Computed values

Li-Ta-Ir-Al compound LiTaIrAl [F-43m] by RPA@r2SCAN => formation energy per atom -0.70 eV/atom
NaLa2AgTe4 [P2/m] by MACE-MPA-0 (machine-learned potential) => formation energy per atom -1.19 eV/atom
Ti2N2S [I4/mmm] by HSE06 => formation energy per atom -1.47 eV/atom
Mo-Ni-Al compound MoNi2Al [P4/mmm] by LDA => formation energy per atom -0.35 eV/atom